{"formula": "monoclinic KNaAg2(CO3)2", "sg": "Cm", "xc": "an optimally tuned hybrid (PBE-based, with a spin-orbit correction)", "min. direct gap minus Eg (optimally tuned hybrid DFT) [eV]": 0.06}
{"formula": "rhombohedral copper iron selenide", "sg": "R3m", "xc": "r²SCAN+rVV10", "theoretical E_gap [eV]": 0.00}
{"formula": "orthorhombic K2MnTe2", "sg": "Ibam", "xc": "r²SCAN+rVV10", "net magnetic moment μ [μB/atom]": 0.00}
{"formula": "NSF", "sg": "P1", "xc": "r²SCAN+D4", "theoretical E_gap [eV]": 2.27}
{"formula": "NiCo2SiS4", "sg": "I-42m", "xc": "DFT (r2SCAN)", "volume [Å³/atom]": 17.1}
{"formula": "monoclinic Ca2MnSbO6", "sg": "P2_1/m", "xc": "r²SCAN+U", "net magnetic moment μ [μB/atom]": 0.00}
{"formula": "trigonal RbBiMgMnO6", "sg": "P312", "xc": "hybrid DFT (HSE06)", "theoretical E_gap [eV]": 3.69}
{"formula": "Ca2Fe3O7", "sg": "P-1", "xc": "r²SCAN+U", "density [g cm⁻³]": 4.64, "decomposition energy ΔEd (compound minus competing phases) [meV per atom]": 51}
{"formula": "hexagonal KZnBi", "sg": "P-6m2", "xc": "DFT (LDA)", "formation enthalpy [eV/atom]": -0.27}
{"formula": "LuAlSe3", "sg": "Cmc21", "xc": "r²SCAN+rVV10", "density [g cm⁻³]": 5.52, "decomposition energy ΔEd (compound minus competing phases) [meV per atom]": 14, "cohesive energy (E_coh) [eV/atom]": 4.82}
{"formula": "BaCo2O4", "sg": "Ama2", "xc": "DFT (r2SCAN)", "theoretical E_gap [eV]": 0.44}
{"formula": "cubic LiSr2Mg", "sg": "Pm-3m", "xc": "DFT (r2SCAN)", "formation enthalpy [eV/atom]": -0.02}
{"formula": "orthorhombic KFe2F6", "sg": "Cmmm", "xc": "DFT (r2SCAN)", "density [g cm⁻³]": 3.48, "cohesive energy (E_coh) [eV/atom]": 4.42}
{"formula": "Na6Cd2S5", "sg": "Imm2", "xc": "DFT (r2SCAN)", "volume [Å³/atom]": 24.9}
{"formula": "tetragonal NaTlSe2", "sg": "I4/mcm", "xc": "r²SCAN+rVV10", "density [g cm⁻³]": 6.26, "cohesive energy (E_coh) [eV/atom]": 2.89}
{"formula": "Lu2MgPtO6", "sg": "P21/c", "xc": "DFT (r2SCAN)", "formation enthalpy [eV/atom]": -2.74}